Computed values

Formula	Method	Remark	Result
gas-phase reaction WCl4(NMe2)2 → WCl4(NMe2) + NMe2	a collision-limit estimate on r2SCAN-D4//PBE0-D3(BJ)	not checked against measurements	log10 of an upper bound on the high-pressure rate constant in s⁻¹ (200 °C) -2.5; log10 of an upper bound on the high-pressure rate constant in s⁻¹ (300 °C) 1.5; log10 of an upper bound on the high-pressure rate constant in s⁻¹ (400 °C) 4.2
CCHCH(O)CHC(ads) → CCHCHCHC(ads) + O(ads) on the Ir(111) surface	rev-vdW-DF2	-	C-O distance in the transition state (breaking bond) 2.01 Å; magnitude of the transition state's imaginary frequency (rigid slab) 325 cm-1; net Bader charge on the adsorbate in the transition state -1.12 e; zero-point correction to the forward barrier -0.04 eV